First-principles data

When GeSiB$_{31}$As$_{31}$ [R3m] (temperature: 300) is calculated with Boltzmann equation in PET-MAD, on a structure that the potential relaxed and DFT didn't, the relative contribution of four-phonon processes to the scattering of heat-carrying modes at 300 K, from the Boltzmann transport equation with a machine-learned potential is 15.2 %, the mean free path above which phonons carry half of the heat at 300 K (Boltzmann transport, machine-learned potential) is 523.4 nm, the BTE-calculated a-axis lattice thermal conductivity κ$_L$ at T = 300 K using a machine learning potential (MLP) is 290.14 W/mK, the κ$_L$ along b at 300 K (BTE, MLIP) is 290.14 W/mK and the lattice thermal conductivity κ$_L$ in the c direction at 300 K from the phonon BTE with a machine learning interatomic potential is 368.06 W/mK.
We ran Boltzmann equation in PET-MAD, on a structure that the potential relaxed and DFT didn't on Hf$_4$Zr$_6$Rh$_9$AuGe$_2$Bi$_8$ [P$\bar{4}$] (temperature: 300) and found that its relative contribution of four-phonon processes to the scattering of heat-carrying modes at 300 K, from the Boltzmann transport equation with a machine-learned potential is 2.6 %, its mean free path above which phonons carry half of the heat at 300 K (Boltzmann transport, machine-learned potential) is 75.3 nm, its BTE-calculated a-axis lattice thermal conductivity κ$_L$ at T = 300 K using a machine learning potential (MLP) is 4.31 W/mK, its κ$_L$ along b at 300 K (BTE, MLIP) is 4.31 W/mK and its lattice thermal conductivity κ$_L$ in the c direction at 300 K from the phonon BTE with a machine learning interatomic potential is 5.36 W/mK.
When ordered Mg$_{0.875}$Zn$_{0.125}$O [Fm$\bar{3}$m] (temperature: 300) is calculated with Boltzmann equation in PET-MAD, on a structure that the potential relaxed and DFT didn't, the relative contribution of four-phonon processes to the scattering of heat-carrying modes at 300 K, from the Boltzmann transport equation with a machine-learned potential is 6.3 %, the mean free path above which phonons carry half of the heat at 300 K (Boltzmann transport, machine-learned potential) is 28.4 nm, the BTE-calculated a-axis lattice thermal conductivity κ$_L$ at T = 300 K using a machine learning potential (MLP) is 19.89 W/mK, the κ$_L$ along b at 300 K (BTE, MLIP) is 19.89 W/mK and the lattice thermal conductivity κ$_L$ in the c direction at 300 K from the phonon BTE with a machine learning interatomic potential is 19.89 W/mK.
We ran Boltzmann equation in PET-MAD, on a structure that the potential relaxed and DFT didn't on LaWB4 [Pbam] (temperature: 300) and found that its relative contribution of four-phonon processes to the scattering of heat-carrying modes at 300 K, from the Boltzmann transport equation with a machine-learned potential is 3.6 %, its mean free path above which phonons carry half of the heat at 300 K (Boltzmann transport, machine-learned potential) is 189.9 nm, its BTE-calculated a-axis lattice thermal conductivity κ$_L$ at T = 300 K using a machine learning potential (MLP) is 28.21 W/mK, its κ$_L$ along b at 300 K (BTE, MLIP) is 24.61 W/mK and its lattice thermal conductivity κ$_L$ in the c direction at 300 K from the phonon BTE with a machine learning interatomic potential is 40.80 W/mK.
When W$_3$Zn$_2$O$_8$ [P2$_1$3] (temperature: 300, grain: 50) is calculated with Boltzmann equation in PET-MAD, on a structure that the potential relaxed and DFT didn't, the relative contribution of four-phonon processes to the scattering of heat-carrying modes at 300 K, from the Boltzmann transport equation with a machine-learned potential is 4.5 %, the mean free path above which phonons carry half of the heat at 300 K (Boltzmann transport, machine-learned potential) is 127.5 nm, the BTE-calculated a-axis lattice thermal conductivity κ$_L$ at T = 300 K using a machine learning potential (MLP) is 7.41 W/mK, the κ$_L$ along b at 300 K (BTE, MLIP) is 7.41 W/mK, the lattice thermal conductivity κ$_L$ in the c direction at 300 K from the phonon BTE with a machine learning interatomic potential is 7.41 W/mK and the κ$_l$,avg (grain size 50 nm, 300 K, MLIP-BTE) is 2.54 W/mK.